Computed values

the study of a defect (r²SCAN, against HSE06's band edges) predicts that a substitutional Sn impurity at the P site in cubic boron monophosphide has a defect's formation energy in mid-gap, under the growth that favours it of 3.07 eV.